At the SevenNet-0 (machine-learned potential) level, a (100)-oriented surface of KNi2Se2 (space group I4/mmm) (thickness t = 5.8 Å) shows a surface energy of 0.1 J/m². At the HSE06@PBE level, Bi3SbTe6 (space group Pm) shows a computed band gap of 0.7 eV.